Calculated properties

At the r2SCAN+SOC + Boltzmann transport with a constant mean free path level, HfCoP [Pnma, #62] (r2SCAN-relaxed structure, b < a < c) (remark: not checked against measurements; its Fermi surface is small, so slight doping could change this greatly) shows a transverse orbital magnetoresistance Δρ/ρ (averaged over three axes, with field times mean free path at 100 T nm) of 4.9 %, a transverse orbital magnetoresistance Δρ/ρ (averaged over three axes, with field times mean free path at 1000 T nm) of 170 %, a longitudinal orbital magnetoresistance Δρ/ρ (averaged over three axes, with field times mean free path at 100 T nm) of 0.78 % and a longitudinal orbital magnetoresistance Δρ/ρ (averaged over three axes, with field times mean free path at 1000 T nm) of 12 %.

According to transition-state theory on ωB97M-V//PBE0-D3(BJ), the gas-phase reaction SiMe3(OEt) + H2O → SiMe3(OH) + EtOH (remark: not checked against measurements; the barrier from the reactants' complex may be much higher) has a log10 of the rate per molecule in s⁻¹ under 100 Pa of the co-reactant (200 °C) of -11.8, a log10 of the rate per molecule in s⁻¹ under 100 Pa of the co-reactant (300 °C) of -9.4 and a log10 of the rate per molecule in s⁻¹ under 100 Pa of the co-reactant (400 °C) of -7.7.

At the r2SCAN level, an In atom (neighbours O at 2.14, 2.17, 2.19, 2.19, 2.20 and 2.32 Å; nearest metal Zn at 3.10 Å; 4.38 Å from the defect) at interstitial H (charge 0; as H on metal; nearest metals Zn at 1.7 Å, Zn at 1.9 Å, Zn at 2.5 Å, Zn at 3.1 Å and Zn at 3.1 Å) in non-crystalline In-Zn oxide of metal composition In:Zn = 1:1 (remark: a learned potential made the glass; the structure isn't a minimum in HSE06; this form is never the stable one in HSE06) shows a net s spin on the atom (in its PAW sphere) of -0.001 electrons, a net p spin on the atom (in its PAW sphere) of 0.000 electrons and a net d spin on the atom (in its PAW sphere) of 0.001 electrons.

According to a collision-limit estimate on ωB97M(2)//PBE0-D3(BJ), the gas-phase reaction WF5(SMe) → WF5 + SMe (remark: not checked against measurements) has a log10 of an upper bound on the high-pressure rate constant in s⁻¹ (200 °C) of -6.1, a log10 of an upper bound on the high-pressure rate constant in s⁻¹ (300 °C) of -1.7 and a log10 of an upper bound on the high-pressure rate constant in s⁻¹ (400 °C) of 1.4.

At the ωB97M(2)//PBE0-D3(BJ) level, the gas-phase reaction Cu(acac)2 + NH3 → Cu(NH2)(acac) + Hacac (acac: acetylacetonato) (remark: not checked against measurements) shows a reaction enthalpy at 298 K of 102.1 kJ/mol.

According to HSE06 ΔSCF on r2SCAN geometries, C on O's site next to a vacancy of O in monoclinic HfO2 [P21/c] (charge -2, on the O site with 4 Hf at 2.14 to 2.25 Å, atom: C with 4 Hf at 2.08 to 2.15 Å and 1 O at 2.63 Å, part of the defect) (remark: such values missed their lab check) has a core-level C 1s binding-energy shift (relative to interstitial C at charge +4) of -12.47 eV.

At the LDA on PBEsol geometries level, randomly distributed N vacancies in HfN [Fm3̄m, #225] (N-site fraction 12%, overall site fraction 5.8/100) shows a density of states at the Fermi level of 0.32 states/(eV atom).

At the RPBE//rev-vdW-DF2 level, the reaction Ru(acac)3* + O* → Ru(acac)2* + CH3C(O)2CHC(CH3)O* on Ru(10-11) (acac: acetylacetonate) (remark: this method puts whole depositions too far uphill; close to its periodic image, so may depend on the cell's size) shows a reaction energy (each species adsorbed separately) of 0.49 eV.

At the ωB97M-V/SMD//B3LYP-D4 level, the aqueous cleavage of the Si-O bond of SiF2-O in the ring SiF2O(SiH2O)4 (a cluster model of SiO2) by F⁻ (3 additional explicit H₂O, etchant at 1 mol L⁻¹, associative reaction path) (remark: this method missed its lab check) shows a Gibbs energy of the product complex relative to the separated reactants (25 °C) of -8.4 kJ/mol.

At the r2SCAN level, C on Si's site next to Sn on Si's site in alpha-quartz SiO2 [P3221] (charge 0, C1 symmetry, local vibrational mode: the 2nd highest of 5, in a phonon gap) (remark: the structure may be metastable in r2SCAN) shows an angle of the motion from the c axis (for the defect's C) of 32 degrees.

According to transition-state theory on ωB97M(2)//PBE0-D3(BJ), the gas-phase reaction Cu(OiPr) → CuH + Me2CO (remark: not checked against measurements) has a log10 of the high-pressure rate constant in s⁻¹ (200 °C) of 2.0, a log10 of the high-pressure rate constant in s⁻¹ (300 °C) of 4.0 and a log10 of the high-pressure rate constant in s⁻¹ (400 °C) of 5.4.

According to harmonic transition-state theory on RPBE//rev-vdW-DF2, SiH₃Cl(ads) → SiH₂Cl(ads) + H(ads) on MoSi₂(112) (tetragonal, Si termination, O precoverage 12.1 nm⁻²) (lateral cell area: 1.24 nm²) (remark: the surface itself rearranges; the layer has a lower arrangement that the search missed; may include a further rebuilding of the surface) has a log10 of the forward rate constant in s⁻¹ (200 °C) of -1.7, a log10 of the forward rate constant in s⁻¹ (300 °C) of 0.8, a log10 of the forward rate constant in s⁻¹ (400 °C) of 2.5 and a log10 of the backward rate constant in s⁻¹ (300 °C, per site at unit coverages) of 1.1.

According to ωB97M-V//ωB97X-D3(BJ), the gas-phase dissociation AlF3(SMe2) → AlF3 + Me2S (remark: not checked against measurements) has a bond dissociation energy at 0 K of 1.27 eV.

According to HSE06 ΔSCF on r2SCAN+rVV10 geometries, an N atom (in C6H18N3Zr; bonded to 2 C and Zr, and to Zr of the surface; N-C 1.46 to 1.47 Å, N-Zr 2.22 Å, N-surface Zr 2.37 Å) of reacted Zr(NMe2)4 (split into C6H18N3Zr (on O and Zr) and C2H6N (on Zr)) on bare, unpassivated (1̄11) surface of the monoclinic polymorph of ZrO₂ (areal coverage of 0.75 per square nanometer) (remark: not checked against measurements; other products may be lower) has a core-level N 1s binding-energy shift (relative to N bonded to 2 C and Zr in gaseous Zr(NMe2)4) of 0.04 eV.

At the B3LYP-D4/C-PCM level, the intermediate in the aqueous cleavage of the Si-H bond of SiHF2-H by HF (3 further explicit waters, etchant at 1 mol/L, associative path; at this point: adduct) shows a Si-H distance (bond to the leaving group) of 1.478 Å.

According to LAK on r2SCAN geometries, a Ga atom (neighbours O at 1.82, 1.84, 1.89 and 1.91 Å; nearest metal Ga at 2.82 Å; 5.13 Å from the defect) at an O vacancy holding one H (charge 0; as H on metal; the missing O was bonded to 3 Ga; nearest metals Ga at 1.9 Å, Ga at 2.0 Å, Ga at 2.4 Å, Ga at 3.4 Å and Ga at 3.6 Å) in amorphous Ga2O3 (remark: a learned potential made the glass; it may ionize in a larger cell; this form is never the stable one in HSE06) has a net s spin on the atom (in its PAW sphere) of 0.006 electrons, a net p spin on the atom (in its PAW sphere) of 0.001 electrons and a net d spin on the atom (in its PAW sphere) of 0.000 electrons.

At the ωB97X-D3(BJ) level, gaseous EtC≡CEt⁺ (doublet, cation of: 3-hexyne) shows a Hirshfeld charge on each CH3 group of 0.12 e, a Hirshfeld charge on each CH2 group of 0.22 e, a Hirshfeld charge on each C atom that bears no H of 0.15 e, a Hirshfeld spin population on each CH3 group of 0.01, a lowest Hirshfeld spin population on one CH2 group of 0.12 and a highest Hirshfeld spin population on one CH2 group of 0.13.

At the r2SCAN with semicore states level, a Zn atom (bonded to 4 O at 1.95 to 2.04 Å) in amorphous multicomponent oxide with In, Ga and Zn cations in a mole ratio of 4:2:3 (defect-free, melt-quenched sample 5) (remark: such values missed their lab check; a learned potential made the glass) shows a quadrupole coupling C_Q of ⁶⁷Zn of 17.1 MHz.

According to PBEsol + a Boltzmann size-effect model, LiNi₂Si [Fm3̄m, #225] (Fuchs–Sondheimer p = 0, no grain-boundary scattering, averaged over orientations) (remark: not checked against measurements; its bulk resistivity comes from a calculation that missed its lab check) has a square-wire resistivity at 295 K (5 nm wide) of 19.3 μΩ cm, a square-wire resistivity at 295 K (10 nm wide) of 12.8 μΩ cm, a square-wire resistivity at 295 K (20 nm wide) of 9.38 μΩ cm and a square-wire resistivity at 295 K (50 nm wide) of 7.27 μΩ cm.

According to CCSD(T)//ωB97X-D3(BJ), the gas-phase dissociative ionization e⁻ + AlPhCl2 → AlCl2 + Ph⁺ + 2 e⁻ (remark: not checked against measurements) has a thermochemical threshold energy at 0 K of 12.32 eV.

According to scalar-relativistic LDA, the silicon–tin neutral-atom pair in isolation (vs. E_cm, classical scattering on the repulsive part of V(r), lowest state found) (remark: not checked against measurements) has a momentum-transfer cross section (at 100 eV) of 3.81 Å², a momentum-transfer cross section (at 300 eV) of 2.33 Å² and a momentum-transfer cross section (at 1000 eV) of 1.22 Å².

At the ωB97M-V/C-PCM//B3LYP-D4 level, the aqueous oxidation of the Si-Si bond of Si(OSiH3)2(SiH3)-SiH3 (a cluster model of silicon under its native oxide) by peracetic acid (with 3 extra water molecules treated explicitly, 1 mol L⁻¹ etchant, oxidation via a multistep mechanism) (remark: this method missed its lab check) shows a Gibbs energy barrier at 25 °C (largest rise from the reactants or any minimum reached first) of 98.9 kJ/mol and a log10 of the Eyring rate per bond in s⁻¹ (25 °C, 1 mol/L of etchant) of -4.5.

At the harmonic transition-state theory on optB88-vdW//rev-vdW-DF2 level, the bond-breaking step H₂O* → OH* + H* on oxygen-precovered molybdenum (110), 15.2 O nm⁻² (lateral cell area: 1.12 nm²) (remark: the same calculation in rev-vdW-DF2 missed its lab check on clean surfaces' barriers; the surface itself rearranges; the barrier may be too high, as the path starts above the reactants' lowest state; the layer rearranges into a higher form than its reference, and a lower one may exist) shows a log10 of the forward rate constant in s⁻¹ (200 °C) of -29.1, a log10 of the forward rate constant in s⁻¹ (300 °C) of -21.9, a log10 of the forward rate constant in s⁻¹ (400 °C) of -16.8 and a log10 of the backward rate constant in s⁻¹ (300 °C, per site at unit coverages) of -13.9.

At the transition-state theory on r2SCAN+rVV10 level, the reaction N-H* + Ru(tmm)(CO)3 → N-Ru(CO)3(tmm·H)* (Ru(tmm)(CO)3 = tricarbonyl(trimethylenemethane)ruthenium) at a full inhibitor layer of acetylacetone (enol) (bound by Hacac + NH2* → C5H7O2* + NH3; 3.4 per nm²) on a-Si₃N₄ with 4.3 NH₂/nm² and 4.3 NH/nm² (at a gas pressure of 10 Pa, in a 1.16 nm² simulation cell) (remark: not checked against measurements; from a constrained structure, not a true saddle; its edge-sharing tetrahedra may be unusually reactive; one patch of a glass that a learned potential made; the final products' energy is unknown; the slab has a lower form; with estimated vibrations) shows a log10 of the net rate per site in s⁻¹, ignoring competing reactions (150 °C) of -42.3, a log10 of the net rate per site in s⁻¹, ignoring competing reactions (250 °C) of -34.3 and a log10 of the net rate per site in s⁻¹, ignoring competing reactions (350 °C) of -28.8.

According to PBEsol ΔSCF on r2SCAN+rVV10 geometries, a surface W atom (bonded to 10 W, and to N and C of the adsorbate; 0.1 Å above the adsorbate-free surface's top heavy atom) beside intact adsorbed 1,2,4-triazole on bare W(110) surface (areal coverage of 0.88 per square nanometer) (remark: its lab check passed, but had no case like this) has a core-level W 4f7/2 binding energy (from the Fermi level, calibrated to one measured line) of 31.47 eV and a core-level W 4f7/2 binding-energy shift (relative to the substrate's own line) of 0.08 eV.

According to HSE06-D3(BJ)//r2SCAN+rVV10, the reaction Cl* + H* → HCl(g) (recombinative desorption) at neighbouring atoms of two dimers in one row (Si-Cl and Si-H) on otherwise clean (2×1)-Si(001) with a lone Sb atom right below the active site (lateral cell area of 2.36 nm²) (remark: r2SCAN+rVV10 missed its lab check on barriers; its electronic state is in doubt; the saddle may be that of another motion) has an activation barrier of 2.48 eV, a reverse barrier (from the adsorbed products) of 0.06 eV and an overall barrier (largest rise from any state to a later one, desorption included) of 2.88 eV.

According to ωB97M-V/SMD//B3LYP-D4, the second transition state in the aqueous cleavage of the Si-O bond of SiH2(OSiH3)-OSiH3 (a cluster model of hydrogen silsesquioxane) by HF (3 further explicit waters, etchant at 1 mol/L, associative path; at this point: Si-O breaks and 2 H transfers) has a Si-O Wiberg bond order (bond to the leaving group) of 0.49, an intrinsic atomic orbital charge on the central Si of 1.38 e and an intrinsic atomic orbital charge on the leaving O of -1.00 e.

At the r2SCAN level, monoclinic (P21/c) ZrO2 with Sn on 25% of the cation sites (stress-free, one quasi-random Zr24Sn8O64 cell) (remark: not checked against measurements) shows an energy relative to the polar Pca21 phase of -37.8 meV per formula unit.

At the rev-vdW-DF2 level, the reaction SiH2F* → SiHF* + H* on Ir(211) (remark: not checked against measurements; a pose with a barely broken bond is lower) shows a reaction energy (each species adsorbed separately) of -1.43 eV.

According to r2SCAN+rVV10, the reaction AcOH → OAc* + H* (by O-H scission, with the H going to the surface's N; AcOH = acetic acid) on bare TiN(100) (1.16 nm² cell) has a length of the new H-N bond in the product of 1.02 Å.

At the LAK on r2SCAN geometries level, an O atom (bonded to 2 In and 1 Ga; 2.89 Å from the defect) at interstitial H (charge -1; as a hydroxyl; nearest metals Zn at 2.3 Å, Ga at 2.4 Å, Ga at 2.4 Å, In at 2.8 Å and In at 3.2 Å) in amorphous In-Ga-Zn oxide (In:Ga:Zn = 1:3:2) (remark: such values missed their lab check; a learned potential made the glass; metals trap two of the electrons, and in HSE06 such forms are almost never as stable as charge +1; includes a lasting rearrangement of the glass) shows a quadrupole coupling C_Q of ¹⁷O of 5.27 MHz.

At the LAK on r2SCAN geometries level, a Ga atom (neighbours O at 1.88, 1.92, 1.97 and 2.05 Å; H at 1.63 Å; nearest metal Zn at 2.97 Å; 1.63 Å from the defect) at an O vacancy holding one H (charge -1; as H on metal; the missing O was bonded to 2 Ga and 1 Zn; nearest metals In at 2.0 Å, In at 2.1 Å, In at 2.4 Å, Ga at 2.8 Å and Ga at 3.5 Å) in non-crystalline InGaZnO₄ (remark: such values missed their lab check; a learned potential made the glass; it may ionize in a larger cell; metals trap two of the electrons, and in HSE06 such forms are almost never as stable as charge +1) shows a quadrupole coupling C_Q of ⁷¹Ga of -25.9 MHz and a field-gradient asymmetry η of 0.30.